First-principles data

rev-vdW-DF2 run on monoclinic Ta2HfGe4Si2 in P2, no. 3 finished: DOS near EF (about ±0.4 eV) = 0.275 states/eV per atom, formation energy referenced to the C222 phases of Ta3Ge4Si2 and Hf3Ge4Si2 = -9.884 meV/atom
SCAN run on NbWCN in P3m1, Ta substituting for Nb, 25% Ta finished: DOS near EF (about ±0.4 eV) = 0.222 states/eV per atom
revTPSS run on trigonal Re8TiZr3 in P3m1, no. 156 finished: DOS near EF (about ±0.4 eV) = 0.981 states/eV per atom
DFT-LDA run on Ta3Nb5N8 in Pm, neutral N vacancy (site 3 of 4), 32-atom cell finished: DOS near EF (about ±0.4 eV) = 0.279 states/eV per atom
r2SCAN meta-GGA run on cubic Sn4Ge3C in P-43m, no. 215 finished: DOS near EF (about ±0.4 eV) = 0.111 states/eV per atom, formation energy referenced to the F-43m phases of SnGe and SnC = 158.6 meV/atom
DFT-LDA run on hexagonal Ti2ZrC in P63/mmc, no. 194, P(C) center, with 12.5% phosphorus finished: DOS near EF (about ±0.4 eV) = 0.854 states/eV per atom
r2SCAN meta-GGA run on Ti2VTa2C5 in R-3m, Pb substituting for Ta, 25% Pb finished: DOS near EF (about ±0.4 eV) = 0.293 states/eV per atom
DFT (PBE) run on cubic ZnLa3O4 in P-43m, no. 215 (remark: doubtful) finished: DOS near EF (about ±0.4 eV) = 0.511 states/eV per atom